Simulation summary

Pt5AgSi (platinum silver silicide) in P4/mmm by MS-PBEl -> average volume per atom 15.3 A^3/atom